Simulation summary

KScTi2O6 (space group Fm-3m); DFT (LDA); B0: 210 GPa
GaP (space group F-43m), on the lattice of GaAs; DFT (LDA); B0: 50 GPa [experiment: unstrained GaP (zincblende, F-43m): bulk modulus 88 GPa]
CrCoB₈ (space group C2/m); PET-OMat-S (machine-learned potential); B0: 264 GPa
TiCrAlC (space group P-6m2), P3m1 order with 0% unlike pairs; MACE-MPA-0 (machine-learned potential); B0: 161 GPa